Computed values

We ran r²SCAN+D3(BJ) on AgSn (I4/m, tetragonal) (remark: doubtful: it includes the strain energy of another functional's geometry) and found that its energy of formation is 0.11 eV per atom.